Simulation summary

Q: What does PBE give for a freestanding sheet of hafnium niobium sulfide HfNbS4 (uniaxial strain ε_xx = +2.4%, x ∥ shortest lattice vector)?
A: The calculated VBM–CBM gap is 0.00 eV.

Task: estimate the optB88-vdW result for rhombohedral aluminum phosphide Al4P3 in No. 166 (constrained to the Sn4P3 lattice).
Answer: calculated VBM–CBM gap 0.00 eV

Task: estimate the PBE result for monoclinic hafnium molybdenum nitride HfMo3N4 in No. 10 (strained +4.5% in shear between [001] and [010]).
Answer: calculated VBM–CBM gap 0.00 eV

Task: estimate the PBEsol result for W7Re in C2/m.
Answer: calculated VBM–CBM gap 0.00 eV

Q: What does HSE06@PBE give for rhombohedral rubidium platinum palladium fluoride Rb4PtPdF12 in No. 166 (under 3 GPa)?
A: The calculated VBM–CBM gap is 3.75 eV.

Task: estimate the HSE06 result for trigonal ordered WS1.25Te0.75 in No. 156.
Answer: calculated VBM–CBM gap 0.00 eV

Q: What does PBE give for hexagonal lanthanum platinum zinc germanide La2PtZnGe2 in No. 187?
A: The calculated VBM–CBM gap is 0.00 eV.

Q: What does PBE0@PBE give for rhombohedral ordered Ga0.5Al0.5N in No. 160 (under uniaxial strain of -0.75% in the [11-20] direction)?
A: The calculated VBM–CBM gap is 4.66 eV.

Task: estimate the HSE03 result for orthorhombic GeSc2SeTe3 in No. 44 (under 3 GPa).
Answer: calculated VBM–CBM gap 0.52 eV

Q: What does LDA give for tetragonal Na2Ti2Sb2O in No. 139 (+3.6% isotropic strain within the (110) plane)?
A: The calculated VBM–CBM gap is 0.00 eV.

Task: estimate the PBE0@PBE result for LiHTa2O6 in R3 (at 5 GPa).
Answer: calculated VBM–CBM gap 5.86 eV

Task: estimate the revTPSS result for tetragonal barium calcium tin oxide BaCaSn2O6 in No. 123 (constrained to the BaPbSn2O6 lattice).
Answer: calculated VBM–CBM gap 1.23 eV

Q: What does HSE06 give for ScPb2BiO6 in Amm2 (on the lattice of ScPb2TaO6)?
A: The calculated VBM–CBM gap is 0.97 eV.

Q: What does PBE give for trigonal scandium lutetium oxide ScLuO3 in No. 156?
A: The calculated VBM–CBM gap is 3.68 eV.

Q: What does GW (G0W0 from PBE) give for zinc monoxide?
A: The calculated VBM–CBM gap is 2.01 eV.
As measured, it has a band gap of 3.2 eV (bulk).

Q: What does r2SCAN+rVV10 give for monoclinic In2GeSiO7 in No. 8?
A: The calculated VBM–CBM gap is 3.12 eV.